Simulation summary

Calculations on the neutral point defect V_Ru in Ru2TmGe2 (I4/mmm, #139) (Ru-rich chemical potentials) with DFT (r2SCAN) yield a formation energy of 1.4 eV. With hybrid DFT (HSE06), we obtain for BeCu2GeS4 (I-4, #82) a calculated bandgap of 2.2 eV. Calculations on the (210) surface of Mg6SiO8 (Fm-3m) with DFT (r2SCAN) yield a surface formation energy of 1.7 J m⁻². Calculations on a neutral Cu vacancy in Cu2CdSiSe4 (Pmn21) (Cu-rich) with DFT (r2SCAN) yield a formation energy of 0.1 eV.